First-principles data

r2SCAN meta-GGA gives Er on Mg's site in MgZn7Se8 (F-43m) (an ordered alloy) a d_NN(Er–Se) at q = +1 of 2.68 angstrom and an Er off-site displacement, q = +1 of 0.04 angstrom.